[CCSD(T)//ωB97X-D3(BJ)] gas-phase dissociative ionization e⁻ + ZnEt2(AsH3) → ZnEt2 + AsH3⁺ + 2 e⁻ (remark: not checked against measurements): 0 K thermochemical limit for the reaction = 9.79 eV
[CCSD(T)//ωB97X-D3(BJ)] gas-phase dissociative electron attachment e⁻ + Y(NHMe)3 → Y(NHMe)2⁻ + NHMe (remark: not checked against measurements): 0 K thermochemical limit for the reaction = 2.90 eV
[PBE0-D3(BJ)//ωB97X-D3(BJ)] gas-phase dissociative electron attachment e⁻ + LaH(tBu)2 → La(tBu)2⁻ (rearranged) + H (remark: not checked against measurements): 0 K thermochemical limit for the reaction = 2.24 eV
[B2GP-PLYP-D3(BJ)//ωB97X-D3(BJ)] gas-phase ion-pair formation e⁻ + MgH(NEt2) → MgH⁻ + NEt2⁺ (rearranged) + e⁻ (remark: not checked against measurements): 0 K thermochemical limit for the reaction = 7.43 eV
[B2GP-PLYP-D3(BJ)//ωB97X-D3(BJ)] the gas-phase ion-pair formation e⁻ + Nb(SiMe3)Cl4 → NbCl4⁻ + SiMe3⁺ + e⁻ (remark: not checked against measurements): 0 K thermochemical limit for the reaction = 5.46 eV
[r2SCAN-D4//ωB97X-D3(BJ)] gas-phase ion-pair formation e⁻ + SbCl2(OtBu) → SbCl(OtBu)⁺ + Cl⁻ + e⁻ (remark: not checked against measurements): 0 K thermochemical limit for the reaction = 7.28 eV
[PBE0-D3(BJ)//ωB97X-D3(BJ)] gas-phase dissociative ionization e⁻ + CoCp(NMe3) → CoCp + NMe3⁺ + 2 e⁻ (remark: not checked against measurements): 0 K thermochemical limit for the reaction = 8.93 eV
[r2SCAN-D4//ωB97X-D3(BJ)] the gas-phase dissociative electron attachment e⁻ + TaCl4(Me-amd) → TaCl3(Me-amd)⁻ + Cl, Me-amd: N,N'-dimethylacetamidinato (remark: not checked against measurements; a ground state's spin is unsure): 0 K thermochemical limit for the reaction = 2.97 eV
[ωB97M-V//ωB97X-D3(BJ)] the gas-phase dissociative ionization e⁻ + Mo(NtBu)2(NMe2) → Mo(NtBu)2 + NMe2⁺ (rearranged) + 2 e⁻ (remark: not checked against measurements; a ground state's spin is unsure): 0 K thermochemical limit for the reaction = 9.37 eV
[CCSD(T)//ωB97X-D3(BJ)] gas-phase dissociative electron attachment e⁻ + SiF(NMe2)2 → Si(NMe2)2 + F⁻ (remark: not checked against measurements): 0 K thermochemical limit for the reaction = 1.29 eV
[CCSD(T)//ωB97X-D3(BJ)] gas-phase ion-pair formation e⁻ + AlCl(NMe2)2 → AlCl(NMe2)⁻ + NMe2⁺ (rearranged) + e⁻ (remark: not checked against measurements): 0 K thermochemical limit for the reaction = 7.92 eV
[CCSD(T)//ωB97X-D3(BJ)] gas-phase dissociative electron attachment e⁻ + ScCl2(OSiMe3) → ScCl2⁻ + OSiMe3 (remark: not checked against measurements; spin-contaminated): 0 K thermochemical limit for the reaction = 4.55 eV
[CCSD(T)//ωB97X-D3(BJ)] the gas-phase dissociative ionization e⁻ + SF5Br → SF4Br + F⁺ + 2 e⁻ (remark: not checked against measurements; a species has a lower, rearranged form): 0 K thermochemical limit for the reaction = 21.71 eV
[r2SCAN-D4//ωB97X-D3(BJ)] the gas-phase dissociative ionization e⁻ + Mo(acac)3 → Mo(acac)2 + acac⁺ (rearranged) + 2 e⁻, acac: acetylacetonato (remark: not checked against measurements): 0 K thermochemical limit for the reaction = 12.54 eV
[PBE0-D3(BJ)//ωB97X-D3(BJ)] the gas-phase dissociative ionization e⁻ + MnCp(CO)(PF3) → Mn(CO)(PF3)⁺ + Cp + 2 e⁻ (remark: not checked against measurements; a ground state's spin is unsure): 0 K thermochemical limit for the reaction = 10.03 eV
[CCSD(T)//ωB97X-D3(BJ)] electron-attachment-induced PH3 loss from gas-phase Co(CO)2(NO)(PH3) giving Co(CO)2(NO)⁻ (remark: not checked against measurements; some of this molecule's thresholds have a large triples correction): 0 K thermochemical limit for the reaction = -0.29 eV
[CCSD(T)//ωB97X-D3(BJ)] loss of Cl⁻ from Nb(SiH3)Cl4 on gas-phase electron attachment to leave neutral Nb(SiH3)Cl3 (remark: not checked against measurements): 0 K thermochemical limit for the reaction = -0.18 eV
[CCSD(T)//ωB97X-D3(BJ)] gas-phase ion-pair formation e⁻ + La(NH2)(OEt)2 → La(OEt)2⁺ + NH2⁻ + e⁻ (remark: not checked against measurements): 0 K thermochemical limit for the reaction = 7.84 eV
[PBE0-D3(BJ)//ωB97X-D3(BJ)] gas-phase dissociative ionization e⁻ + Te(NH2)(OtBu) → Te(OtBu) + NH2⁺ + 2 e⁻ (remark: not checked against measurements): 0 K thermochemical limit for the reaction = 13.45 eV
[CCSD(T)//ωB97X-D3(BJ)] gas-phase ion-pair formation e⁻ + SiF2(OtBu) → SiF2⁻ + OtBu⁺ (rearranged) + e⁻ (remark: not checked against measurements): 0 K thermochemical limit for the reaction = 8.66 eV
[ωB97M-V//ωB97X-D3(BJ)] gas-phase dissociative ionization e⁻ + Ge(hmds)(OH) → Ge(OH)⁺ + hmds + 2 e⁻, hmds: bis(trimethylsilyl)amido (remark: not checked against measurements): 0 K thermochemical limit for the reaction = 10.68 eV
[B2GP-PLYP-D3(BJ)//ωB97X-D3(BJ)] electron-induced dipolar dissociation of gaseous SbH2(NiPr2) into H⁻ and SbH(NiPr2)⁺ (remark: not checked against measurements): 0 K thermochemical limit for the reaction = 8.33 eV
[B2GP-PLYP-D3(BJ)//ωB97X-D3(BJ)] the gas-phase ion-pair formation e⁻ + Zr(NMe2)3(O2CH) → Zr(NMe2)2(O2CH)⁺ + NMe2⁻ + e⁻ (remark: not checked against measurements): 0 K thermochemical limit for the reaction = 8.56 eV
[CCSD(T)//ωB97X-D3(BJ)] the gas-phase dissociative ionization e⁻ + Zr(GeH3)Cl3 → ZrCl3 + GeH3⁺ + 2 e⁻ (remark: not checked against measurements): 0 K thermochemical limit for the reaction = 10.34 eV